Calculated properties

Formula	Symmetry	Case	Functional	Remark	Result
triclinic K<sub>2</sub>Zn(H<sub>2</sub>P<sub>2</sub>O<sub>7</sub>)<sub>2</sub>·2H<sub>2</sub>O	P-1	V<sub>O</sub> defect, site 2i at 0.05 0.21 0.77	DD-RSH-CAM	further charges may be stable	(2+/0) CTL above the VBM 5.27 eV; (2+/0) CTL below the CBM 5.12 eV
CdZn4Se5	I-4m2	Al on Zn's site, site 4e at 0 0 0.39	r2SCAN with HSE06 band edges	-	(+/0) CTL above the VBM 2.09 eV; (+/0) CTL below the CBM 0.02 eV
sapphire (Al<sub>2</sub>O<sub>3</sub>)	-	C<sub>Al</sub>–C<sub>Al</sub>	DFT-HSE06	C_Al–C_Al(-4) may not be converged	(2-/4-) CTL above the VBM 6.04 eV; (2-/4-) CTL below the CBM 2.07 eV
tetragonal ordered InAs<sub>0.5</sub>P<sub>0.5</sub>	P-4m2	As<sub>i</sub> defect	r2SCAN+rVV10 with HSE06 band edges	-	(+/0) CTL above the VBM 0.73 eV; (+/0) CTL below the CBM 0.15 eV
zircon-type HfSiO<sub>4</sub>	-	P<sub>Si</sub>–La<sub>Hf</sub>	DFT-r2SCAN	-	(+/0) CTL above the VBM -0.11 eV; (0/2-) CTL above the VBM 5.06 eV
chalcopyrite CdGeAs<sub>2</sub>	I-42d	As<sub>Ge</sub> defect	DFT-HSE06	-	(+/0) CTL above the VBM 0.52 eV; (+/0) CTL below the CBM 0.00 eV
orthorhombic HfO<sub>2</sub>	Pca2<sub>1</sub>	C<sub>O</sub> defect, site 4a at 0.23 0.96 0.75	r2SCAN with HSE06 band edges	-	(-/2-) CTL above the VBM 3.07 eV; (-/2-) CTL below the CBM 3.01 eV
monoclinic InGaZnO<sub>4</sub>	P2/m	H<sub>i</sub>–V<sub>O</sub>, an ordered alloy	DFT-r2SCAN	v_O–H_i(+3) may not be converged	(3+/+) CTL above the VBM 0.78 eV
monoclinic Ba<sub>2</sub>Ho(BO<sub>3</sub>)<sub>2</sub>Cl	P2<sub>1</sub>/m	Si<sub>B</sub> defect, site 2e at 0.62 0.25 0.27	DD-RSH-CAM	4f levels left out	(+/0) CTL above the VBM 5.75 eV; (+/0) CTL below the CBM 2.05 eV; (0/-) CTL above the VBM 5.81 eV; (0/-) CTL below the CBM 1.99 eV
trigonal SrMg<sub>2</sub>S<sub>3</sub>	P-3m1	Li<sub>Sr</sub> defect	DD-RSH-CAM	-	(+/-) CTL above the VBM 1.09 eV; (+/-) CTL below the CBM 3.10 eV
orthorhombic Ba<sub>4</sub>MgSi<sub>2</sub>N<sub>6</sub>	Fddd	Nd<sub>Ba</sub> defect, site 16g at 0.12 0.12 0.29	r2SCAN with HSE06 band edges	further charges may be stable; 4f levels left out	(+/0) CTL above the VBM 2.53 eV; (+/0) CTL below the CBM 0.02 eV
α-BeI<sub>2</sub>	-	Te<sub>I</sub> defect	r2SCAN+rVV10 with HSE06 band edges	-	(+/0) CTL above the VBM 0.73 eV; (+/0) CTL below the CBM 4.05 eV; (0/-) CTL above the VBM 2.17 eV; (0/-) CTL below the CBM 2.61 eV